First-principles data

tantalum-doped WS₂ with a dopant concentration of 10^20.7 cm⁻³, annealed at 600 °C after growth at 600 °C, an anion share of 1 and a hydrogen partial pressure of 10^−4 bar
functional: VASP (PBEsol with hybrid band edges)
remark: hydrogen from H2 or its compound with the anion, whichever gives it the lower chemical potential; in holes, at the solubility limit
log₁₀ of the upper limit on doping in cm⁻³: 18.59

Cu: the Cu(111) surface with 2 Si and 2 H added, structure 59b7ce
functional: r2SCAN meta-GGA
E − E_start: -1.41 eV